Calculated properties

* CH<sub>3</sub>CH<sub>2</sub>CH<sub>2</sub>(ads) → CH<sub>3</sub>CH<sub>2</sub>CH(ads) + H(ads) on the Ru(10-11) surface: harmonic transition-state theory on rev-vdW-DF2 (remark: this method missed its lab check on barriers) 200 °C forward rate constant, log10(k/s⁻¹) 9.7, 300 °C forward rate constant, log10(k/s⁻¹) 10.3, 400 °C forward rate constant, log10(k/s⁻¹) 10.8, log10 of the reverse rate constant in s⁻¹ at 300 °C, per site at unit coverages 5.0
* single Rh atom on freestanding monolayer 1H-TaS<sub>2</sub> with a V_Ta defect, where it lands: rev-vdW-DF2 Bader charge on the Rh atom 0.39 e, Rh magnetic moment (Hirshfeld) 0.00 μB, spin moment of the whole cell (N↑ − N↓) 0 μB, r<sub>min</sub>(Rh–S) 2.21 Å